hafnium orthosilicate (I41/amd), (V_O–V_O) defect complex, charge 0, atom: Hf with 6 O at 2.10 to 2.30 Å, 2.2 Å from the defect / HSE06 ΔSCF on r²SCAN geometries (remark: such values missed their lab check, which had only other elements; the frozen core may make Hf's shifts 10 to 20% too large) / change in hafnium 4f binding energy from its perfect-crystal value: -1.18 eV
monoclinic hafnia, V_Hf, charge -4, atom: Hf with 7 O at 1.93 to 2.41 Å, 3.1 Å from the defect / HSE06 ΔSCF on r²SCAN geometries (remark: such values missed their lab check, which had only other elements; the frozen core may make Hf's shifts 10 to 20% too large) / change in hafnium 4f binding energy from its perfect-crystal value: -1.23 eV
monoclinic HfO2(010) between TiN(001) electrodes, Hf atom (bonded to 1 H at 1.95 Å, 5 O at 2.01 to 2.50 Å and 1 N at 2.52 Å; bonded to the added H; 2.6 Å into the monoclinic HfO2(010) from the electrode's outer plane) at H on O's site (1.8 Å into the monoclinic HfO2(010) from the electrode's outer plane) in a stack / r²SCAN ΔSCF (remark: atoms' shifts narrowly missed their lab check; one small model of the interface; the stack has a lower, rebuilt form; without the defect, a final state screened by an electron from the metal, up to 1 eV under the poorly screened one; a final state screened by an electron from the metal, up to 1 eV under the poorly screened one; the frozen core made Hf's shifts 21% too large in test molecules) / Hf 4f core-level shift relative to the same atom in the defect-free structure: 0.35 eV
HZO (Pc), (H_i–V_O) defect complex, polar orthorhombic phase, Hf and Zr in alternate (001) planes, charge -3, on the O site with 2 Zr at 2.04 to 2.16 Å and 1 Hf at 2.13 Å, atom: Hf with 1 H at 2.04 Å and 6 O at 2.04 to 2.22 Å, 2.0 Å from the defect / PBEsol ΔSCF on r²SCAN geometries (remark: such values missed their lab check, which had only other elements; the frozen core may make Hf's shifts 10 to 20% too large; less sure, as charge may have moved towards the hole) / change in hafnium 4f binding energy from its perfect-crystal value: -0.68 eV